First-principles data

formula	symmetry	case	functional	result
Sb2Te3	-	recoiling Sb atom, tetradymite structure, bonded to 6 Te, 140-atom cell at 0 K, at r2SCAN+rVV10's lattice, kicked along [-1 0.39 0.61 0.14], 19° from pointing at a bonded neighbour, on a line that passes 1.0 Å from the Te atom 2.8 Å ahead, one trajectory after a recoil of 20.6 eV	r²SCAN molecular dynamics	PKA displacement at t = 6.94 fs 0.40 Å; PKA displacement at t = 10.94 fs 0.62 Å; PKA displacement at t = 15.07 fs 0.84 Å; PKA displacement at t = 24.51 fs 1.27 Å; PKA displacement at t = 34.26 fs 1.55 Å; PKA displacement at t = 52.62 fs 1.89 Å
GaSb	F-43m, no. 216	PKA on the Sb sublattice, E_recoil = 13.1 eV, single run, T = 0 K, N = 144 atoms, CN = 4 (Ga), PKA direction [0.75 0.4 1], 54° off the PKA→Ga bond vector, impact parameter b = 1.4 Å to Sb 4.1 Å ahead	r²SCAN molecular dynamics	PKA displacement at t = 76.83 fs 2.76 Å; PKA displacement at t = 114.31 fs 3.35 Å; PKA displacement at t = 172.57 fs 3.93 Å; PKA displacement at t = 255.07 fs 4.30 Å; PKA displacement at t = 386.69 fs 4.08 Å; PKA displacement at t = 574.19 fs 4.83 Å
SiC	F-43m, no. 216	PKA on the C sublattice, struck atom bonded to 4 Si, 35.7 eV transferred, single event, 184 atoms per cell, 0 K, initial momentum along [-0.2 -1 -0.57], 29° off the direction to a bonded atom, Si lying 1.6 Å downrange at a lateral offset of 0.9 Å	r²SCAN molecular dynamics	PKA displacement at t = 270.68 fs 1.18 Å
SiO2	-	PKA on the Si sublattice, α-quartz prototype, PKA CN = 4 (O), N = 180 atoms, T = 0 K, v0 along [-0.06 -0.94 1 0.29], 48° to a PKA→neighbor bond, impact parameter b = 1.2 Å for O 1.1 Å downrange, E_PKA = 35.7 eV, single run	r²SCAN molecular dynamics	PKA displacement at t = 412.98 fs 2.88 Å
WSe2	-	PKA on the W sublattice, 2H polytype, bonded to 6 Se, 150-atom supercell at 0 K, r2SCAN+rVV10 lattice, recoil along [-1 0.52 0.48 0.11], 36° off a bond direction, passing 0.9 Å from the W atom 3.2 Å ahead, single trajectory at 51.4 eV recoil	r²SCAN molecular dynamics	PKA displacement at t = 9.07 fs 0.66 Å; PKA displacement at t = 12.32 fs 0.88 Å; PKA displacement at t = 19.32 fs 1.32 Å; PKA displacement at t = 27.46 fs 1.75 Å; PKA displacement at t = 43.53 fs 2.25 Å; PKA displacement at t = 62.25 fs 2.54 Å
BN	F-43m, no. 216	PKA on the B sublattice, E_recoil = 74 eV, single run, T = 0 K, N = 184 atoms, CN = 4 (N), PKA direction [0.34 0.92 -1], 49° off the PKA→N bond vector, impact parameter b = 0.6 Å to B 2.5 Å ahead	r²SCAN molecular dynamics	PKA displacement at t = 2.17 fs 0.78 Å; PKA displacement at t = 3.13 fs 1.10 Å; PKA displacement at t = 4.45 fs 1.53 Å; PKA displacement at t = 6.97 fs 2.23 Å; PKA displacement at t = 10 fs 2.94 Å; PKA displacement at t = 15.13 fs 3.91 Å
GaN	P63mc	recoiling Ga atom, wurtzite structure, bonded to 4 N, 192-atom cell at 0 K, kicked along [0.91 -0.22 -0.69 -1], 48° from pointing at a bonded neighbour, on a line that passes 0.9 Å from the N atom 4.5 Å ahead, one trajectory after a recoil of 29.7 eV	r²SCAN molecular dynamics	PKA displacement at t = 59.61 fs 3.37 Å; PKA displacement at t = 87.02 fs 3.43 Å; PKA displacement at t = 129.04 fs 3.50 Å; PKA displacement at t = 195.19 fs 3.49 Å; PKA displacement at t = 291.45 fs 3.96 Å; PKA displacement at t = 433.42 fs 4.56 Å
MoS2	-	PKA on the Mo sublattice, 2H polytype, 6-fold S-coordinated, 150-atom supercell at 0 K, r2SCAN+rVV10 lattice constants, recoil ~3° off a bond axis, pointing away from that neighbour, 42° from the nearest bond direction, 47° from the c axis, impact parameter 1.3 Å to the S atom 3.8 Å ahead, single trajectory at a 27.1 eV recoil	r²SCAN molecular dynamics	PKA displacement at t = 5.93 fs 0.43 Å; PKA displacement at t = 9.17 fs 0.65 Å; PKA displacement at t = 14.51 fs 0.98 Å; PKA displacement at t = 20.7 fs 1.31 Å; PKA displacement at t = 29.83 fs 1.73 Å; PKA displacement at t = 45.23 fs 2.32 Å